| compound | symmetry | functional | remark | hole effective mass mh* harmonically averaged over directions [m0] |
|---|---|---|---|---|
| rhombohedral SnGeBi2Te5 | R3m | LDA (VWN) | doubtful: the gap is so narrow that the bands may be inverted | 0.285 |